Simulation summary

Within GW (G0W0@PBEsol), A-type Y2O3 [P-3m1] (+1% biaxial strain in the (11-20) plane) is found to have a calculated band gap of 5.91 eV. As measured, unstrained Y2O3 (cubic, Ia-3) has a band gap of 5.6 eV.
Within PBEsol, YSc4N5 [C2/m] (+2% biaxial strain in the (001) plane) is found to have a strain energy of 12.06 meV atom⁻¹ and a mean in-plane stress σ_∥ (positive = tensile) of 8.120 GPa.
Within HSE06@PBE, BaSrNCl [R3m] is found to have a calculated direct gap E_g,dir of 2.576 eV.
Within PBE+D3(BJ), SbSBr [Pnma] (+2.25% biaxial strain in the (001) plane, other dimensions held) is found to have a strain energy of 4.398 meV atom⁻¹ and a mean in-plane stress σ_∥ (positive = tensile) of 1.193 GPa.
TiMo2NiSi4 [Pm] was studied in rev-vdW-DF2 (remark: doubtful: it includes the strain energy of another functional's geometry), where its formation energy per atom equals -0.36 eV atom⁻¹.
Within PBE, GaAl3O6 [Cm] is found to have a unit-cell edge length a of 12.06 Å, a lattice parameter b of 2.969 Å, a c-axis length of 5.735 Å, a theoretical density of 4.113 g cm⁻³, a mean distance to the closest neighbouring atom of 1.834 Å and a ∠(a, c) of the conventional cell of 104.1 °.
Within PBE, In5GaSb6 [Pm] is found to have an average distance from the Sb site to its 4 nearest neighbors of 2.842 Å.
Within MACE-MPA-0 (machine-learned potential), ordered Hg0.5Zn0.5O [P3m1] is found to have a V/N of 15.1 Å^3/atom.
VSn2 [P6422] (uniaxially strained by +2.4% along [0001]) was studied in PBEsol, where its unit-cell edge length a equals 5.185 Å, its c-axis length equals 7.459 Å, its theoretical density equals 8.271 g cm⁻³, its mean distance to the closest neighbouring atom equals 2.896 Å, its d_min(Sn–first shell) equals 2.896 Å and its maximum first-shell bond length around tin equals 3.040 Å.
Within BLYP, Ag2NiAl [P3m1] (at 2.5 GPa) is found to have a V/N of 16.2 Å^3/atom.
Within r2SCAN, Ge2VSbTe5 [P3m1] (remark: doubtful: it includes the strain energy of another functional's geometry) is found to have a formation energy per atom of -0.15 eV atom⁻¹.
PbHgS2 [R3m] was studied in HSE06@PBE, where its calculated direct gap E_g,dir equals 1.785 eV.